{"compound": "GaAl3Sb4", "space_group": "Pm", "system": "Si substituting for Ga, 1 in 4", "method": "r2SCAN", "substitution energy [eV]": 1.6}